Calculated properties

HSEsol run on PdIn [C2/m], neutral In vacancy (next to 6 Pd), cell size N_atoms = 30 finished: density of states within about 0.4 eV of the Fermi level = 0.327 states/eV per atom
DFT-PBEsol run on ordered Mg₂.₅Zn₀.₅In [C2/m], neutral antisite In on the Mg sublattice (next to 4 In, 6 Mg and 2 Zn), cell size N_atoms = 32 finished: density of states within about 0.4 eV of the Fermi level = 0.378 states/eV per atom